| Compound | System | Functional | Remark | Result |
|---|---|---|---|---|
| threefold-coordinated Si with two C and one N neighbours and an unpaired dangling bond, near the nitrided SiO$_{2}$/4H-SiC(11$\bar{2}$0) interface | 0.6 Å into the 4H-SiC from interface 2, total charge 0, reaction: Si• + H2O → Si-OH + H | HISS | one path at one site in one model; the bonds that change differ from those named; an end point may not be fully relaxed; the path dips below its start; the reactants have a lower arrangement; not checked against measurements | energy barrier from the initial state to the transition state 1.01 eV; reaction energy (negative = exothermic) 0.05 eV |
| threefold-coordinated In atom (two As neighbors, one O neighbor, one dangling bond) near the HfO$_{2}$/In-terminated InAs(001) interface | 0.3 Å into the InAs from interface 1, the upper cation-terminated (001) face of InAs against HfO2, total charge 0, reaction: In-H → bare In + H in a nearby bond | HISS | one path at one site in one model; the bonds that change differ from those named; not checked against measurements | energy barrier from the initial state to the transition state 1.60 eV; reverse activation energy 0.23 eV; reaction energy (negative = exothermic) 1.37 eV |
| a Ga dangling bond (backed by two Sb and one O) near the interface of Al2O3 on Ga-terminated GaSb(001) | 0.2 Å into the GaSb from interface 1, the upper cation-terminated (001) face of GaSb against Al2O3, total charge 0, reaction: Ga• + H2 → Ga-H + H | HISS | one path at one site in one model; the released atom ends up bonded, not free; not checked against measurements | energy barrier from the initial state to the transition state 1.50 eV |
| dangling bond of Ge3≡Ge• type near the Ge(001)/Al$_{2}$O$_{3}$ interface | 0.6 Å into the Ge from interface 2, the lower (001) face of Ge against Al2O3, total charge +1, reaction: Ge-H + H on an anion → bare Ge + H2 | HISS | one path at one site in one model; a doubtful saddle; no saddle lies above both ends; the path dips below its start; the reactants have a lower arrangement; not checked against measurements | energy barrier from the initial state to the transition state 2.34 eV |
| near-interface Si dangling bond with two O and one Si back-bonds at SiO$_{2}$ on Si(001) (model 2) | 0.9 Å into the amorphous SiO2 from interface 1, total charge 0, reaction: Si-H → bare Si + H on a nearby anion | DFT-r2SCAN | one path at one site in one model; a route with other bond changes is lower; the same calculation in HSE06 missed its lab check | energy barrier from the initial state to the transition state 3.53 eV; reverse activation energy 0.92 eV |
| O vacancy near the amorphous HfO$_{2}$/amorphous Al$_{2}$O$_{3}$ interface | 1.9 Å into the amorphous Al2O3 from interface 1, total charge 0, reaction: the O vacancy + H2 → 2 H on its cations | DFT-HSE06 | one path at one site in one model; not checked against measurements | energy barrier from the initial state to the transition state 0.91 eV; reverse activation energy 2.04 eV; reaction energy (negative = exothermic) -1.13 eV |
| regular Ge–Ge pair bond in the near-interface region of GeO$_{2}$ on Ge(001) | 1.1 Å into the Ge from interface 1, total charge +1, reaction: Ge-H-Ge → Ge-Ge + H on a nearby anion | DFT-r2SCAN | one path at one site in one model; more than one step, with one saddle converged; not checked against measurements | energy barrier from the initial state to the transition state 1.06 eV |
| regular O atom near the interface of amorphous Al2O3 on β-Ga2O3(-201) | 1.0 Å into the amorphous Al2O3 from interface 2, total charge +1, reaction: O-H → H on another O, sought towards the channel's middle | HISS | one path at one site in one model; not checked against measurements | energy barrier from the initial state to the transition state 0.89 eV; reverse activation energy 0.61 eV; reaction energy (negative = exothermic) 0.28 eV |
| Si2N2O on Si(001) | Si dangling bond (backed by three Si, a centre of the Pb family) near the interface, 0.8 Å into the Si from interface 1, total charge +1, reaction: Si-H + H on an anion → bare Si + H2 | HISS | one path at one site in one model; the H2 is bound to the site; the same calculation in HSE06 missed its lab check | energy barrier from the initial state to the transition state 0.67 eV; reverse activation energy 0.45 eV; reaction energy (negative = exothermic) 0.21 eV |
| an O vacancy near the interface of amorphous Al2O3 on amorphous SiO2 | 0.6 Å into the amorphous Al2O3 from interface 1, total charge 0, reaction: the O vacancy + H2 → 2 H on its cations | DFT-HSE06 | one path at one site in one model; not checked against measurements | energy barrier from the initial state to the transition state 0.71 eV; reverse activation energy 1.85 eV; reaction energy (negative = exothermic) -1.14 eV |
| •Si≡O3 defect near the interface of SiO$_{2}$ on Si-strained Si$_{0.5}$Ge$_{0.5}$(001) | 3.6 Å into the amorphous SiO2 from interface 2, total charge 0, reaction: Si• + H2O → Si-OH + H | RPBE | one path at one site in one model; an end point may not be fully relaxed; the path dips below its start; not checked against measurements | energy barrier from the initial state to the transition state 0.64 eV; reaction energy (negative = exothermic) 0.01 eV |
| near-interface V_O, monoclinic HfO$_{2}$(001) on amorphous SiO$_{2}$ | 0.6 Å into the amorphous SiO2 from interface 1, total charge 0, reaction: the O vacancy + H2 → 2 H on its cations | HISS | one path at one site in one model; a lower spin state wasn't relaxed; not checked against measurements | energy barrier from the initial state to the transition state 0.40 eV; reverse activation energy 2.10 eV |
| a Si dangling bond (backed by three C) near the interface of Al2O3 on 4H-SiC(0001) | 0.8 Å into the 4H-SiC from interface 1, the Si face, (0001), of 4H-SiC against Al2O3, total charge 0, reaction: Si• + HF → Si-F + H | r2SCAN+rVV10 | one path at one site in one model; a route with other bond changes is lower; not checked against measurements | energy barrier from the initial state to the transition state 0.89 eV; reverse activation energy 0.76 eV |
| O vacancy in the vicinity of the a-InGaZnO$_{4}$/a-SiO$_{2}$ interface (model no. 2) | 1.8 Å into the amorphous SiO2 from interface 1, total charge 0, reaction: Si-Si + HCl → Si-Cl + H-Si | DFT-r2SCAN | one path at one site in one model; may include a change elsewhere in the stack; not checked against measurements | energy barrier from the initial state to the transition state 0.33 eV; reverse activation energy 3.57 eV; reaction energy (negative = exothermic) -3.24 eV |
| a regular O atom near the interface of amorphous Al2O3 on amorphous InGaZnO4 | 6.4 Å into the amorphous InGaZnO4 from interface 1, total charge +1, reaction: among the atoms of O-H, a step that breaks In-O, Zn-O and O-H and forms Zn-O and O-H | HISS | one path at one site in one model; a more direct path may be much lower; not checked against measurements | energy barrier from the initial state to the transition state 0.68 eV; reverse activation energy 0.40 eV |
| N DB with two Si back bonds near the Si$_{3}$N$_{4}$/GaN interfaces on the polar faces | 3.3 Å into the amorphous Si3N4 from interface 2, the N face, (000-1), of GaN against Si3N4, total charge 0, reaction: N-H → bare N + H on a nearby anion | DFT-HSE06 | one path at one site in one model; the reactants have a lower arrangement; not checked against measurements | energy barrier from the initial state to the transition state 1.72 eV; reaction energy (negative = exothermic) 1.27 eV |
| normal As-As bond close to the interface between Al$_{2}$O$_{3}$ and the As-terminated In$_{0.5}$Ga$_{0.5}$As(001) surface | 1.2 Å into the In0.5Ga0.5As from interface 1, the upper As-terminated (001) face of In0.5Ga0.5As against Al2O3, total charge 0, reaction: among the atoms of As-As + H2, a step that breaks As-As and H-H and forms As-H and As-H | RPBE | one path at one site in one model; a more direct path may be much lower; not checked against measurements | energy barrier from the initial state to the transition state 0.98 eV; reverse activation energy 0.58 eV |
| O vacancy near the amorphous HfO$_{2}$/amorphous In$_{3}$GaZn$_{2}$O$_{8}$ interface | 1.4 Å into the amorphous HfO2 from interface 2, total charge +2, reaction: H in the O vacancy + H on a nearby anion → the vacancy + H2 | HISS | one path at one site in one model; the H2 is bound to the site; an end point may not be fully relaxed; may include a change elsewhere in the stack; the path dips below its start; not checked against measurements | energy barrier from the initial state to the transition state 1.47 eV; reaction energy (negative = exothermic) 1.14 eV |
| an O vacancy near the interface of amorphous HfO2 on amorphous InGa3Zn2O8 | 1.0 Å into the amorphous HfO2 from interface 1, total charge +1, reaction: H in the O vacancy → the vacancy + H on a nearby anion | DFT-HSE06 | one path at one site in one model; not checked against measurements | energy barrier from the initial state to the transition state 2.48 eV |
| an O vacancy near the interface of SiO2 on Si0.75Ge0.25(001) strained to Si | 0.9 Å into the Si0.75Ge0.25 from interface 1, total charge +1, reaction: Si-H-Si → Si-Si + H on a nearby anion | HISS | one path at one site in one model; not checked against measurements | energy barrier from the initial state to the transition state 1.98 eV; reverse activation energy 1.15 eV; reaction energy (negative = exothermic) 0.83 eV |
| threefold-coordinated Si atom bonded to two Si and one O, close to the Al$_{2}$O$_{3}$/Si(001) interface | 0.6 Å into the Si from interface 1, the upper (001) face of Si against Al2O3, total charge 0, reaction: Si-H + HF → Si-F + H2 | DFT-r2SCAN | one path at one site in one model; not checked against measurements | energy barrier from the initial state to the transition state 1.64 eV; reverse activation energy 1.45 eV; reaction energy (negative = exothermic) 0.19 eV |
| regular Si-O bond near the interface of orthorhombic Hf0.5Zr0.5O2(100) on amorphous SiO2 | 0.6 Å into the amorphous SiO2 from interface 1, total charge 0, reaction: Si-O + H2 → Si-H + H-O | DFT-r2SCAN | one path at one site in one model; may include a change elsewhere in the stack; not checked against measurements | energy barrier from the initial state to the transition state 2.76 eV; reverse activation energy 0.58 eV; reaction energy (negative = exothermic) 2.17 eV |
| near-interface regular oxygen atom, a-Al$_{2}$O$_{3}$ on a-InGa$_{3}$Zn$_{2}$O$_{8}$ | 1.1 Å into the amorphous InGa3Zn2O8 from interface 1, total charge +1, reaction: O-H → H on another O, sought towards the channel's middle | HISS | one path at one site in one model; not checked against measurements | energy barrier from the initial state to the transition state 0.12 eV; reverse activation energy 0.06 eV; reaction energy (negative = exothermic) 0.06 eV |
| an O vacancy near the interface of amorphous ZrO2 on amorphous Al2O3 | 1.9 Å into the amorphous Al2O3 from interface 1, total charge +1, reaction: H in the O vacancy → the vacancy + H on a nearby anion | DFT-r2SCAN | one path at one site in one model; the reactants have a lower arrangement; not checked against measurements | energy barrier from the initial state to the transition state 2.20 eV |
| O vacancy near the amorphous HfO$_{2}$/amorphous InGaZn$_{4}$O$_{7}$ interface | 1.0 Å into the amorphous HfO2 from interface 1, total charge 0, reaction: the O vacancy + H2 → 2 H on its cations | HISS | one path at one site in one model; not checked against measurements | energy barrier from the initial state to the transition state 0.20 eV; reverse activation energy 1.93 eV; reaction energy (negative = exothermic) -1.73 eV |
| an O dangling bond (backed by three Hf) near the interface of amorphous HfO2 on monolayer WS2 | 1.4 Å into the amorphous HfO2 from interface 2, total charge 0, reaction: O-H + H′2 → O-H′ + HH′ | HISS | one path at one site in one model; not checked against measurements | energy barrier from the initial state to the transition state 1.12 eV; reverse activation energy 1.12 eV; reaction energy (negative = exothermic) 0.00 eV |
| ordinary Al–O bond in the vicinity of the interface of amorphous Al$_{2}$O$_{3}$ on amorphous In$_{3}$GaZn$_{2}$O$_{8}$ | 2.8 Å into the amorphous Al2O3 from interface 2, total charge 0, reaction: among the atoms of Al-O + HF, a step that breaks O-Al, Al-O, Al-O and O-H and forms Al-O, Al-O and O-H | HISS | one path at one site in one model; a more direct path may be much lower; more than one step, with one saddle converged; not checked against measurements | energy barrier from the initial state to the transition state 0.50 eV; reverse activation energy 1.11 eV |
| vacant O site near the interface of the HfO$_{2}$/SiO$_{2}$ stack on the (001) face of Si | 1.1 Å into the amorphous HfO2 from interface 2, the first interface of SiO2 with HfO2, total charge +1, reaction: H in the O vacancy → the vacancy + H on a nearby anion | HISS | one path at one site in one model; not checked against measurements | energy barrier from the initial state to the transition state 3.27 eV |
| N-Ga2Al dangling bond near the polar Al$_{0.25}$Ga$_{0.75}$N/Si$_{3}$N$_{4}$ interfaces | 1.0 Å into the Al0.25Ga0.75N from interface 2, the N face, (000-1), of Al0.25Ga0.75N against Si3N4, total charge 0, reaction: N-H + H′2 → N-H′ + HH′ | r2SCAN+rVV10 | one path at one site in one model; an end point may not be fully relaxed; more than one step, with one saddle converged; not checked against measurements | energy barrier from the initial state to the transition state 1.57 eV |
| three-Ga-backed N dangling-bond trap near the Al$_{2}$O$_{3}$-on-GaN(0001) interface | 1.1 Å into the GaN from interface 2, the N face, (000-1), of GaN against Al2O3, total charge 0, reaction: among the atoms of N• + H2, a step that breaks N-H and forms N-H | HISS | one path at one site in one model; a more direct path may be much lower; the dangling bond's spin starts on another atom; not checked against measurements | energy barrier from the initial state to the transition state 0.56 eV; reverse activation energy 0.56 eV |
| O vacancy near the amorphous Al$_{2}$O$_{3}$/amorphous InGaZn$_{4}$O$_{7}$ interface | 2.2 Å into the amorphous InGaZn4O7 from interface 1, total charge +2, reaction: H in the O vacancy + H on a nearby anion → the vacancy + H2 | DFT-HSE06 | one path at one site in one model; the reactants have a lower arrangement; not checked against measurements | energy barrier from the initial state to the transition state 1.40 eV; reaction energy (negative = exothermic) 1.09 eV |
| Si dangling bond (backed by two O and one Ge) near the interface of SiO2 on Ge(001) | 1.1 Å into the amorphous SiO2 from interface 2, total charge +1, reaction: Si-H + H on an anion → bare Si + H2 | DFT-r2SCAN | one path at one site in one model; the bonds that change differ from those named; the reactants have a lower arrangement; the same calculation in HSE06 missed its lab check | energy barrier from the initial state to the transition state 0.51 eV; reaction energy (negative = exothermic) -0.73 eV |